Within r2SCAN with semicore states, a Zn atom (bonded to 4 O at 1.92 to 2.01 Å) in amorphous In-Ga-Zn oxide (In:Ga:Zn = 5:1:6) (defect-free, quenched sample 3) (remark: such values missed their lab check; a learned potential made the glass) is found to have a quadrupole coupling C_Q of ⁶⁷Zn of 17.1 MHz.

Si-site Al in sinoite (Si2N2O) (charge 0, spin 1/2, about C1 symmetry, nucleus: N with 2 Si at 1.76 Å and 1 Al at 1.93 Å, with the most spin) was studied in r2SCAN on HSE06 geometries, where its quadrupole coupling eQVzz/h of ¹⁴N equals 3.73 MHz and its net spin on the atom (in its Voronoi cell) equals 0.663 electrons.

Within optB88-vdW//rev-vdW-DF2, CH3CHCH2_ads → CH3CHCH_ads + H_ads on aluminum-terminated theta-phase CuAl2(001) (remark: the same calculation in rev-vdW-DF2 missed its lab check) is found to have an activation barrier from the adsorbed reactant of 1.40 eV and an energy of the transition state relative to the gas-phase reactant of 0.25 eV.

Within RPBE, Ta solute at the Σ3 (112)[1-10] STGB in fcc Cu (1 solute atom per 0.63 nm²) (remark: the same calculation in r2SCAN missed its lab check) is found to have a segregation energy from a substitutional site in bulk Cu (negative if bound) (most stable site) of -0.23 eV.